First-principles data

Task: estimate the MACE-MPA-0 (machine-learned potential) result for CdMn5S (space group P4/mmm, No. 123).
Answer: single-crystal elastic constant C44 33.84 GPa and frequency of the highest optical mode at Γ in the computed cell 247.0 cm^-1

Q: What does GGA-PBEsol give for α-MnTe (space group P63/mmc) (+0.5% uniaxial strain along [1-100])?
A: The net magnetization is 0.00 Bohr magnetons per atom.

Task: estimate the optB88-vdW result for potassium aluminium molybdate (space group P-3m1, No. 164) (at a pressure of 6 GPa).
Answer: cell volume per atom 14.2 Å^3/atom

Q: What does HSE give for ordered Si0.5Ge0.5 (space group P-6m2, No. 187) (under biaxial strain of +0.8% in the (10-10) plane) (remark: doubtful: the step to a band edge, which was taken from another method's bands, may not hold here)?
A: The calculated band gap is 0.58 eV.
Experimentally, Si0.5Ge0.5 (alloy, amorphous) has an optical gap of 1.43 eV (film, hydrogenated a-Si,Ge:H, about 50 at.% Ge, magnetron sputtered, Tauc plot).

Q: What does GGA-PBE give for Mn2NiSe4 (space group Fd-3m, No. 227) (uniaxial strain ε = +1.5% along [001]) (remark: doubtful)?
A: The density of states within about 0.4 eV of the Fermi energy is 0.556 states/eV per atom, the spin polarization around the Fermi energy is 25.50 %, the highest spin magnetic moment among all atomic sites is 3.225 Bohr magnetons, the strain energy per atom is 0.937 meV per atom and the σ_uniaxial (tensile > 0) is 1.107 GPa.

Q: What does PBE+D3(BJ) give for titanium disulphide (space group P-3m1, No. 164) (remark: without LO-TO splitting)?
A: The maximum zone-center phonon frequency (no LO-TO splitting) is 384 cm^-1.

Q: What does PW91 give for Li2N8Pd2PtS (space group C2/m, No. 12)?
A: The density of states within about 0.4 eV of the Fermi energy is 0.571 states/eV per atom.

Task: estimate the GGA-PBE result for HfZr3O8 (space group P-4m2) (remark: doubtful).
Answer: hole effective mass (harmonic mean over directions) 1.564 mₑ